According to HSE06-D3(BJ)//r2SCAN+rVV10, the reaction O-H* + (O)2Si(OEt)2* → (O)3Si(OEt)* + EtOH (later ligand exchange; following O-H* + Si(OEt)4 → O-Si(OEt)3* + EtOH and then O-H* + O-Si(OEt)3* → (O)2Si(OEt)2* + EtOH; the grafted Si is bonded to two O of the surface) on amorphous SiO2 with 4.1×10¹⁴ OH/cm² (slab model with a 1.45 nm² lateral cell) (remark: not checked against measurements; one patch of a glass that a learned potential made) has a ΔE_rxn (separated products, best site found) of 1.59 eV.
According to r2SCAN+rVV10, the reaction [C5H6O2]H* + Ta(NMe2)5 → [C5H6O2]Ta(NMe2)4* + HNMe2 (Ta(NMe2)5 = pentakis(dimethylamido)tantalum) at a full inhibitor layer of acetylacetone (enol) (bound by Hacac → C5H7O2* + ½ H2; 2.5 per nm²) on bare (0001) face of ruthenium (1.57 nm² of surface per supercell) (remark: not checked against measurements) has a reaction energy from the separated reactants to the adsorbed products of -1.17 eV and a reaction energy including product desorption, relative to the separated reactants of -0.48 eV.
According to optB88-vdW//rev-vdW-DF2, Zn(C2H5)2F* dissociation to Zn(C2H5)2* + F* at the (110) surface of molybdenum (remark: this method puts whole depositions too far uphill; a bond is so stretched that an adsorbate may be little more than its pieces) has a reaction energy at infinite separation of the adsorbed species of -0.24 eV.